First-principles data

| Crystal | Space group | Case | experimental value | Method | Remark | Result |
|---|---|---|---|---|---|---|
| strontium digallide | P6/mmm, #191 | neutral point defect O(i), supercell of 24 atoms, under strontium-rich conditions | - | MS2 | doubtful: it includes the strain energy of another functional's geometry | energy of formation -3.23 eV |
| Cd2SSe | P3m1, #156 | neutral point defect V(Cd) (next to 1 S and 3 Se), supercell of 32 atoms | - | revPBE | doubtful | calculated largest energy gap near the Fermi level 1.192 eV |
| K2HgO2(100) | I4/mmm, #139 | 7.8 Å slab | - | SevenNet-l3i5 (machine-learned potential) | - | surface formation energy 0.29 J/m² |
| SiGeO4 | C2221 | (110) surface, 10.0 Å film | - | PBEsol | doubtful: the cells may differ in a second way, such as a distortion that only some of them made, so their differences needn't come from the stated change | electron affinity 4.48 eV |
| HfTa2Si6 | - | (001)-cut slab, t_film ≈ 13 Å, surface ∥ parent {0001}_hex, Pt replacing the outermost Si | - | PBE | - | E_vac − E_F 4.79 eV |
| YGaN2 | P-4m2, #115 | point defect Pb(Y), 1/8 substitution | - | AM05 | doubtful: it includes the strain energy of another functional's geometry | substitutional energy 4.38 eV |
| fluorite-type PtSn2 | - | - | - | MS2 | - | near-Fermi-level density of states (DOS, window half-width ≈ 0.2 eV) 0.351 states/eV per atom; average Fermi velocity 8.887 10⁵ m/s |
| FeWCoNi | Cmme, #67 | - | - | LDA | - | ΔE_f -0.09 eV per atom |
| CsCl-type BeCo(110) | - | 11.0 Å slab | - | LDA | - | calculated bandgap 0.00 eV |
| Cs3HF2(001) | Immm, #71 | 19.2 Å slab | - | r2SCAN | - | surface formation energy 0.30 J/m² |
| PbSn4SeTe4 | I4mm, #107 | - | - | r2SCAN | - | calculated bandgap 0.27 eV |
| GeBi2Te4 | - | neutral Bi-on-Ge antisite in a sheet, under +1% of biaxial strain in its plane, 28-atom cell | - | PBEsol | doubtful | E_vac − E_F 4.49 eV |
| AgCuCl2 | P3m1, #156 | - | - | PBEsol | doubtful: it includes the strain energy of another functional's geometry | ΔE_f -0.37 eV per atom |
| LiAuSn2(10-10) | P-3m1, #164 | 3.8 Å slab | - | r2SCAN | - | calculated bandgap 0.00 eV |
| HfZrH4 | C2/m, #12 | neutral point defect Hf(Zr), 24-atom simulation cell, with respect to the elemental phases | - | PBE | - | energy of formation 0.27 eV |
| PtSSe | - | point defect Cl(S) in a sheet, 1/12 substitution | - | GFN1-xTB (tight binding) | - | calculated largest energy gap near the Fermi level 0.930 eV; calculated HOMO-LUMO energy gap ΔE_HL 0.000 eV |
| MgMnTi2O6 | R3, #146 | neutral point defect Ti(Mn), 40-atom simulation cell, with respect to the elemental phases | - | LDA | doubtful: it includes the strain energy of another functional's geometry | energy of formation -2.11 eV |
| Na3P2NO6 | Imm2, #44 | - | - | PBEsol | - | ΔE_f -1.50 eV per atom |
| MnFeCo2 | P4mm | - | - | LDA | doubtful | near-Fermi-level density of states (DOS, window half-width ≈ 0.2 eV) 1.687 states/eV per atom; average Fermi velocity 2.478 10⁵ m/s; electron spin polarization in an energy window around E_F -6.00 %; maximum local spin moment 1.131 μB |
| Li4PdCdIn2 | R3m, #160 | - | - | PBE | - | lattice parameter a 4.652 Å; cell length c 23.00 Å |
| Si2GeSn(11-20) | R3m, #160 | 10.3 Å film with H-terminated surfaces | - | r2SCAN | - | calculated min. direct gap 1.278 eV |
| NiW | - | (110)-cut slab, approximately 9 Å thick, with Ru on the outermost W sites | - | PBEsol | - | near-Fermi-level density of states (DOS, window half-width ≈ 0.2 eV) 1.061 states/eV per atom |
| AlGa2Nb3N8 | Pm, #6 | - | - | LDA | - | electron effective mass m* 0.89 m_0 |
| 2H-aluminum nitride(10-10) | - | 10.8 Å slab | AlN (P63mc): ionisation energy 9.5 eV (air-exposed epitaxial film, unchanged after sputter and anneal, synchrotron ARUPS) | LDA | - | ionization potential 5.87 eV |
| TaNb5N6 | P-62m, #189 | - | - | PBE | doubtful: it includes the strain energy of another functional's geometry | ΔE_f -1.13 eV per atom |
| FeNiB2(010) | Pmn2_1, #31 | 15.3 Å slab | - | PBEsol | - | E_vac − E_F 4.56 eV |
| rock-salt lithium iodide(001) | - | 11.8 Å slab | LiI (Fm-3m): ionisation energy 7.3 eV (photoemission threshold) | RPBE | - | ionization potential 5.86 eV |
| WZ indium phosphide(10-10) | - | 14.2 Å slab | - | LDA | - | average nearest-neighbour interatomic distance 2.493 Å; slab thickness d between the centres of the outermost atoms 12.38 Å; minimum nearest-neighbour distance 2.425 Å |
| wurtzite magnesium selenide(10-10) | P6_3mc, #186 | 7.3 Å slab | - | RPBE+D3 | doubtful: it includes the strain energy of another functional's geometry | surface formation energy 0.57 J/m² |
| TaNbCN | Pmm2 | (100) surface, 7.8 Å film | - | PBEsol | - | surface formation energy 2.97 J/m² |
| Hg2Sb2Se5S | - | 2D form | - | PBE | doubtful | ionization potential 5.55 eV |
| Co2AgPd | P2/m, #10 | - | - | PBE | - | net magnetization 0.96 μ_B/atom |